Crystal; Symmetry; Functional; Result; measured
RbFe2Cl2F5; P21/m; r2SCAN+rVV10; bulk modulus 19 GPa; -
RbFeO5S; Pca2_1; DFT-r2SCAN; volume 17.3 Å³/atom; -
FeCoAs4; P2/m; DFT-r2SCAN; "largest atomic moment 0.81 μB; magnetisation 0.00 T; size of the spin polarisation at Fermi level 17 %; lead of parallel spins over the best other order -3 meV per magnetic atom"; -
Fe2GaO4; Fd-3m; DFT-r2SCAN; "largest atomic moment 3.75 μB; magnetisation 1.43 T; size of the spin polarisation at Fermi level 100 %; lead of parallel spins over the best other order 13 meV per magnetic atom"; saturation moment per atom 0.679 μB (spinel, quenched)